Calculated properties

a mean-field microkinetic model on r2SCAN+rVV10//rev-vdW-DF2 (worse than guessing on published processes) predicts that thermal ALD of MoSi₂ on Si-terminated hexagonal MoSi₂(101̄1) from Mo(C₆H₆)₂, then SiH₄, then H₂ (doses: 10 Pa for 2 s then 100 Pa for 10 s then 100 Pa for 10 s, with 5 s purges) (remark: this model missed its lab check; the model has no sink for the precursor's carbon, so any that stays limits growth; no growth of MoSi2; that may be false, as this functional puts deposition too far uphill; the lack of growth may be false, as a ligand can't leave in the model) has a net Mo GPC at 100 °C of 0.00 atoms/nm² and a net Si GPC at 100 °C of 0.00 atoms/nm².
a mean-field microkinetic model on optB88-vdW//rev-vdW-DF2 (worse than guessing on published processes) gives thermal ALD of Mo on Mo(111) from Mo(PhEt)2, then O₃, then H₂ (doses: 10 Pa for 2 s then 100 Pa for 10 s then 100 Pa for 10 s, with 5 s purges, PhEt: ethylbenzene) (remark: this model missed its lab check; the precursor already loosens a ligand as it lands; the model has no sink for the precursor's carbon, so any that stays limits growth; saturation is unsure, as dense layers rebuild the surface; no growth of Mo, with solid MoO2 favoured; that may be false, as this functional puts deposition too far uphill; the lack of growth may be false, as a ligand can't leave in the model) a net Mo GPC at 200 °C of 0.00 atoms/nm².
a mean-field microkinetic model on rev-vdW-DF2 (worse than guessing on published processes) predicts that thermal atomic layer deposition of Mo₂N from MoF₆ followed by NH₃ and then H₂ on the Mo/N-terminated (001) surface of β-Mo₂N (doses: 10 Pa for 2 s then 100 Pa for 10 s then 100 Pa for 10 s, with 5 s purges) (remark: this model missed its lab check; the model lacks some of a nitride's states, so a lack of growth may be false; saturation is unsure, as dense layers rebuild the surface; no growth of Mo2N; that may be false, as this functional puts deposition too far uphill) has a net Mo GPC at 400 °C of 0.00 atoms/nm² and a net N GPC at 400 °C of 0.00 atoms/nm².
a mean-field microkinetic model on RPBE//rev-vdW-DF2 (worse than guessing on published processes) gives thermal ALD of Mo₅Si₃ on Si-terminated Mo₅Si₃(110) using MoO₂Br₂ and then Si₂H₆ (doses: 10 Pa for 2 s then 100 Pa for 10 s, with 5 s purges) (remark: this model missed its lab check; some by-products' volatility is assumed; saturation is unsure, as dense layers rebuild the surface; no growth of Mo5Si3, with solid SiO2 favoured; that may be false, as this functional puts deposition too far uphill) a net Mo GPC at 200 °C of 0.00 atoms/nm², a net Si GPC at 200 °C of 0.00 atoms/nm², a net Mo GPC at 300 °C of 0.00 atoms/nm², a net Si GPC at 300 °C of 0.00 atoms/nm², a net Mo GPC at 400 °C of 0.021 atoms/nm² and a net Si GPC at 400 °C of 0.042 atoms/nm².